r2SCAN gives ordered Hg₀.₆₂₅Zn₀.₃₇₅S in No. 119 a G of 20 GPa and a Young's modulus of 54 GPa.
r²SCAN+rVV10 predicts that MgInO(PO4) in Pnma has a G of 50 GPa and a Young's modulus of 129 GPa.